## Rh(111) (clean surface), Mo atom (in Cl4Mo; bonded to 4 Cl, and to 3 Rh of the surface) of the adsorbed product of the step MoCl5 → MoCl4* + Cl*, 1.01 nm⁻² coverage
r2SCAN ΔSCF on r2SCAN+rVV10 geometries results
remark: not checked against measurements; the product may have lower forms; about the mean of a spin-split line; less sure for a transition metal in a compound
initial-state part of the Mo 3d5/2 shift (relative to Mo bonded to 6 C in gaseous hexacarbonylmolybdenum, after adding the adsorbate-free surface's work function): 1.85 eV